Computed values

ordered Cu₂Si₀.₂₅Ge₀.₇₅ [No. 107]; HSE06 hybrid DFT (remark: doubtful: it includes the strain energy of another functional's geometry); energy relative to the composition-weighted average of Cu₂Ge and Cu₂Si in their P4/nmm forms 2.825 meV per atom